Computed values

At the PBEsol level, Fe6PtPd (Fm-3m, No. 225) (+1.5% uniaxial strain along [001]) shows a density of 10.67 g/cm³, a mean distance to the nearest neighbour of 2.578 Å, a shortest distance from Pd to its first shell of neighbours of 2.578 Å, a longest distance from Pd to its first shell of neighbours of 2.606 Å and a mean transverse strain of -0.658 %. According to HSE06, Cu2PbGeS2Se2 (C2, No. 5) has a density of 5.703 g/cm³, a mean distance to the nearest neighbour of 2.367 Å, a lattice constant a of 11.18 Å, a lattice constant b of 6.220 Å, a lattice constant c of 6.227 Å and a β of the conventional cell of 122.2 °. According to HSE06, Tl4WO5 (I4) has a density of 9.620 g/cm³, a mean distance to the nearest neighbour of 2.101 Å, a lattice constant a of 9.604 Å, a lattice constant c of 4.047 Å and a mean distance from the Tl site to its 5 nearest neighbours of 2.818 Å. According to r²SCAN, ZrRh4Au4 (I4/mmm, No. 139) has a density of 14.88 g/cm³, a mean distance to the nearest neighbour of 2.784 Å, a lattice constant a of 8.457 Å, a lattice constant c of 4.027 Å and a mean distance from the Rh site to its 12 nearest neighbours of 2.817 Å. At the r²SCAN+rVV10 level, Ge2BiIn3Te8 (Pm, No. 6) shows a density of 6.649 g/cm³, a mean distance to the nearest neighbour of 2.912 Å, a lattice constant a of 7.349 Å, a lattice constant b of 4.234 Å, a lattice constant c of 14.02 Å and a β of the conventional cell of 100.1 °. According to r²SCAN, Ta2MoSi5C8 (R3m, No. 160) has a density of 6.190 g/cm³, a mean distance to the nearest neighbour of 1.932 Å, a lattice constant a of 3.147 Å, a lattice constant c of 65.13 Å and a mean distance from the Ta site to its 4 nearest neighbours of 2.072 Å. According to HSE06, InCuS2 (R-3m, No. 166) has a density of 4.406 g/cm³, a mean distance to the nearest neighbour of 2.262 Å, a lattice constant a of 3.877 Å, a lattice constant c of 21.07 Å and a mean distance from the In site to its 6 nearest neighbours of 2.624 Å. Measurements on InCuS2 (chalcopyrite, I-42d) find a density of 4.75 g/cm³. According to r²SCAN+D3(BJ), ZrTiVS6 (Cm, No. 8) has a density of 3.547 g/cm³, a mean distance to the nearest neighbour of 2.388 Å, a lattice constant a of 12.90 Å, a lattice constant b of 3.504 Å, a lattice constant c of 8.251 Å and a β of the conventional cell of 106.3 °. According to r²SCAN, MgHgCdSe3 (P3m1, No. 156) has a density of 5.627 g/cm³, a mean distance to the nearest neighbour of 2.620 Å, a lattice constant a of 4.313 Å, a lattice constant c of 21.04 Å and a mean distance from the Se site to its 4 nearest neighbours of 2.638 Å. At the PBEsol level, Au2GaAl2 (Cmc2_1, No. 36) shows a density of 9.886 g/cm³, a mean distance to the nearest neighbour of 2.555 Å, a lattice constant a of 4.281 Å, a lattice constant b of 13.16 Å, a lattice constant c of 6.171 Å and a mean distance from the Al site to its first shell of neighbours of 2.689 Å. According to r²SCAN, In2NP (R3m, No. 160) has a density of 5.588 g/cm³, a mean distance to the nearest neighbour of 2.275 Å, a lattice constant a of 3.842 Å, a lattice constant c of 19.16 Å and a mean distance from the P site to its 4 nearest neighbours of 2.483 Å. At the HSE06 level, Li3NbO8 (I-42m, No. 121) shows a density of 3.124 g/cm³, a mean distance to the nearest neighbour of 1.658 Å, a lattice constant a of 5.593 Å, a lattice constant c of 8.215 Å and a mean distance from the Li site to its first shell of neighbours of 2.559 Å. According to r²SCAN, CrNb4 (I4/m) has a density of 8.432 g/cm³, a mean distance to the nearest neighbour of 2.711 Å, a lattice constant a of 7.240 Å, a lattice constant c of 3.183 Å and a mean distance from the Cr site to its 8 nearest neighbours of 2.711 Å. According to r²SCAN, SrNiGa6 (P4/mmm, No. 123) has a density of 6.416 g/cm³, a mean distance to the nearest neighbour of 2.588 Å, a lattice constant a of 4.276 Å, a lattice constant c of 7.991 Å and a mean distance from the Ni site to its 8 nearest neighbours of 2.495 Å. At the r²SCAN level, BaAu4Sb2 (R-3m, No. 166) shows a density of 11.21 g/cm³, a mean distance to the nearest neighbour of 2.854 Å, a lattice constant a of 4.740 Å, a lattice constant c of 26.69 Å and a mean distance from the Ba site to its 14 nearest neighbours of 3.638 Å. According to rev-vdW-DF2, C2F6O (P2_1/m, No. 11) has a density of 2.327 g/cm³, a mean distance to the nearest neighbour of 1.369 Å, a lattice constant a of 5.618 Å, a lattice constant b of 7.596 Å, a lattice constant c of 5.828 Å and a β of the conventional cell of 117.9 °.